N12 run on ZnGa2GeN4 [I-42m] finished: V/N = 11.2 Å^3/atom